Calculated properties

lone Al adatom at a step of Cu(100) whose edge runs along a close-packed row by r2SCAN+rVV10 (remark: this method missed its lab check on metal adatoms) => adsorption energy at the step foot, relative to the free atom (negative = bound) -4.234 eV
a single Cu adatom at a B step (with a triangular microfacet) of Al(111) by RPBE (remark: the same calculation in r2SCAN+rVV10 missed its lab check on metal adatoms) => adsorption energy at the step foot, relative to the free atom (negative = bound) -3.107 eV
single Ir adatom at a B-type step on Ir(111) with Zn in every other edge site by r2SCAN+rVV10 (remark: this method missed its lab check on metal adatoms; the adatom is metastable, as it's lower once it enters or rearranges the surface; the program warned about an electronic state; the added element's arrangement is assumed) => adsorption energy at the step foot, relative to the free atom (negative = bound) -6.418 eV
a single Rh adatom at a B step (with a triangular microfacet) of Rh(111) by PBEsol (remark: the same calculation in r2SCAN+rVV10 missed its lab check on metal adatoms) => adsorption energy at the step foot, relative to the free atom (negative = bound) -6.023 eV
homoepitaxial Mo adatom at a close-packed step of Mo(110), Ta solute atoms sitting in every other site of the step edge by RPBE (remark: the same calculation in r2SCAN+rVV10 missed its lab check on metal adatoms; the added element's arrangement is assumed) => adsorption energy at the step foot, relative to the free atom (negative = bound) -5.273 eV
lone Ru adatom at a step of W(110) whose edge runs along a close-packed row by r2SCAN+rVV10 (remark: this method missed its lab check on metal adatoms; the slab's magnetism may be an artefact) => adsorption energy at the step foot, relative to the free atom (negative = bound) -6.776 eV
single Ru adatom at a B step (with a triangular microfacet) of Ru(0001), with Si in every third edge site by r2SCAN+rVV10 (remark: this method missed its lab check on metal adatoms; functionals disagree on its spin; the slab's magnetism may be an artefact; the added element's arrangement is assumed) => adsorption energy at the step foot, relative to the free atom (negative = bound) -5.773 eV
lone Mo adatom at a step of Ta(110) whose edge runs along a close-packed row by r2SCAN+rVV10 (remark: this method missed its lab check on metal adatoms; the program warned about an electronic state; the slab's magnetism may be an artefact) => adsorption energy at the step foot, relative to the free atom (negative = bound) -5.807 eV
a single Cu adatom at a B step (with a triangular microfacet) of Au(111) by r2SCAN+rVV10 (remark: this method missed its lab check on metal adatoms) => adsorption energy at the step foot, relative to the free atom (negative = bound) -3.711 eV
a single Ir adatom at an A step (with a square microfacet) of Co(0001) by r2SCAN+rVV10 (remark: this method missed its lab check on metal adatoms) => adsorption energy at the step foot, relative to the free atom (negative = bound) -6.887 eV
isolated Cu adatom at the A-type step (square microfacet) of Ni(111) by RPBE (remark: the same calculation in r2SCAN+rVV10 missed its lab check on metal adatoms) => adsorption energy at the step foot, relative to the free atom (negative = bound) -3.105 eV
a single Co adatom at a B step (with a triangular microfacet) of Pt(111) by PBEsol (remark: the same calculation in r2SCAN+rVV10 missed its lab check on metal adatoms) => adsorption energy at the step foot, relative to the free atom (negative = bound) -5.121 eV